Calculated properties

tetragonal Sc₃Zn₂In intermetallic (P4/mmm, no. 123); PET-OMat-S (machine-learned potential); atomic volume: 20.1 Å³/atom
orthorhombic As1 Ca2 Cu2 Sb1 (Pmma, no. 51); PBEsol; atomic volume: 20.9 Å³/atom
hexagonal Ca1 I1 N1 Sr1 (P6₃mc, no. 186); PBEsol; formation energy: -1.30 eV atom⁻¹
AlVO4 (I41/amd), on the lattice of ScVO4; r²SCAN; photon energy at which the absorption coefficient reaches 10 μm⁻¹: 3.255 eV; reflectance R at λ = 589 nm: 17.88 %; refractive index n (λ = 589 nm): 2.465; k at 589 nm: 0.000; refractive index n (λ = 193 nm): 1.958; k at 193 nm: 1.227
trigonal tungsten nitride W₂N (P3̄1m, no. 162); LDA; electronic DOS in a window of about ±0.2 eV centered on the Fermi energy: 0.542 states/eV per atom
Zr2Pd2InAs (I-42d); PET-OMAD-S (machine-learned potential) (remark: without LO-TO splitting); highest Γ-point phonon frequency: 225 1/cm
monoclinic Ge1 Pb2 Se4 (P2₁/m, no. 11); PET-OMAD-S (machine-learned potential) (remark: without LO-TO splitting); highest Γ-point phonon frequency: 277 1/cm
TaCu2Al5 (I4/mmm), at 6 GPa; PET-OMAD-S (machine-learned potential); Hill shear modulus: 63.43 GPa; VRH Young's modulus: 166.5 GPa; elastic stiffness c11: 234.1 GPa; elastic stiffness c12: 87.33 GPa; elastic stiffness c13: 130.1 GPa; elastic stiffness c33: 169.4 GPa
monoclinic Fe₃Cu₅ intermetallic (P2/m, no. 10); r²SCAN; atomic volume: 11.9 Å³/atom
orthorhombic Pt₄Cu₃Ag₂ intermetallic (Imm2, no. 44); PBEsol; formation energy: 0.00 eV atom⁻¹
cubic thallium manganese fluoride TlMnF₃ (Pm3̄m, no. 221), ε_[001] = +1%, uniaxial; HSE06; magnetization M: 0.00 μB per atom
NbIr2Al (Fm-3m); PBEsol; theoretical VBM–CBM gap: 0.00 eV
AuAsS4 (C2/c); SevenNet-l3i5 (machine-learned potential) (remark: without LO-TO splitting); highest Γ-point phonon frequency: 355 1/cm
rhombohedral scandium yttrium oxide ScYO₃ (R3̄, no. 148); SCAN; theoretical min. direct gap: 4.956 eV
cubic Al3 Ge1 N1 (Pm3̄m, no. 221), pressure: 12 GPa; MS-B86bl; atomic volume: 12.8 Å³/atom
cubic CrFe₂Pd intermetallic (Fm3̄m, no. 225); vdW-DF-C09 (remark: not the ground state; doubtful: it includes the strain energy of another functional's geometry); formation energy: 0.27 eV atom⁻¹
C4H2N2O4 (P21/c), at 4.5 GPa; rVV10 (remark: without LO-TO splitting); highest Γ-point phonon frequency: 3109 1/cm
trigonal lanthanum yttrium lutetium oxide La₃YLu₂O₉ (P3m1, no. 156), ε_[0001] = +0.5%, uniaxial; HSE06; ⟨ε⊥⟩: -0.122 %
tetragonal Sr₄CaHg intermetallic (P4/mmm, no. 123); rev-vdW-DF2; atomic volume: 43.1 Å³/atom
trigonal C1 Ge5 Si5 Ta1 (P3m1, no. 156); GFN1-xTB (tight binding); electronic DOS in a window of about ±0.4 eV centered on the Fermi energy: 0.731 states/eV per atom
trigonal Ca1 O6 Se1 Ti1 (P312, no. 149), constrained to the CaGeSeO₆ lattice; r²SCAN; mean distance to the closest neighbouring atom: 1.869 Å; average of the 6 shortest interatomic distances from the Ti site: 1.934 Å
monoclinic Co₂Ni₂AgAl₅ intermetallic (P2/m, no. 10); SevenNet-l3i5 (machine-learned potential); atomic volume: 12.8 Å³/atom
rhombohedral Cd5 Pb2 S6 Se1 (R3m, no. 160); PBEsol; atomic volume: 27.6 Å³/atom
monoclinic molybdenum zirconium tin sulfide Mo₂ZrSnS₈ (P2/m, no. 10); r2SCAN+rVV10; electronic DOS in a window of about ±0.4 eV centered on the Fermi energy: 0.418 states/eV per atom
monoclinic zirconium titanium tin sulfide ZrTiSn₂S₈ (C2/m, no. 12); PBEsol; atomic volume: 22.1 Å³/atom
cubic Mn₇Fe intermetallic (Fm3̄m, no. 225); r²SCAN; bulk modulus: 293 GPa
rhombohedral Al2 Ga3 P4 Sb1 (R3m, no. 160), -2.25% biaxial strain in (112̄0), no Poisson relaxation; r²SCAN; theoretical VBM–CBM gap: 0.00 eV
Mo2 S2 Se1 Te1, two-dimensional structure; PBEsol; electron band mass: 0.57 m₀
orthorhombic Cu₂InSn intermetallic (Amm2, no. 38); PET-OMat-S (machine-learned potential); atomic volume: 18.4 Å³/atom
hexagonal LaCdPb intermetallic (P6₃mc, no. 186); AM05; electronic DOS in a window of about ±0.2 eV centered on the Fermi energy: 0.627 states/eV per atom
monoclinic Re4 Se3 Te5 (Cm, no. 8); rev-vdW-DF2; electronic DOS in a window of about ±0.4 eV centered on the Fermi energy: 0.349 states/eV per atom
orthorhombic Cu2 Ge1 Hg1 S4 (Pmn2₁, no. 31), pressure: 12 GPa; HSE06; photon energy at which the absorption coefficient reaches 10 μm⁻¹: 3.366 eV; reflectance R at λ = 589 nm: 22.63 %; refractive index n (λ = 589 nm): 2.804; k at 589 nm: 0.157; refractive index n (λ = 193 nm): 2.553; k at 193 nm: 1.667